When MgZrAu2 (space group P6_3/mmc) is calculated with vdW-DF (remark: doubtful: it includes the strain energy of another functional's geometry), the formation energy from the elements is -0.49 eV per atom. When Au3Cu (space group Pm-3m) (-1.5% uniaxial strain along [111]) is calculated with r2SCAN (remark: without LO-TO splitting), the top zone-centre optical mode is 160 1/cm. When AuMg3Zn2 (space group Amm2) is calculated with PBEsol, the density of electronic states g(E) within roughly 0.2 eV on either side of the Fermi level is 0.239 states/eV per atom, the VRH shear modulus G is 34.93 GPa, the polycrystalline Young's modulus (Hill) is 89.56 GPa, the Hill-averaged Poisson ratio is 0.282, the polycrystalline longitudinal elastic wave velocity v_l is 4.205 km s⁻¹ and the v_t (polycrystal) is 2.317 km s⁻¹. When Hf2Sn2Se5S3 (space group Cm) is calculated with HSE06+D3(BJ), the average volume per atom is 23.5 Å^3/atom.